{"compound": "first saddle point along the reaction coordinate for Ta–O cleavage by HF2⁻ in water (Ta2O5 modeled as a TaO(OH)2-OTaO(OH)2 cluster)", "system": "4 further explicit waters, etchant at 1 mol/L, a path on which the metal first binds the new group; at this point: Ta-F forms", "method": "ωB97M-V/SMD//B3LYP-D4", "Wiberg bond index of the Ta–O bond to the leaving group": 0.74, "intrinsic atomic orbital (IAO) charge on the Ta center [e]": 1.94, "IAO partial charge of the leaving oxygen atom [e]": -0.81, "WBI(Ta–F, forming)": 0.03}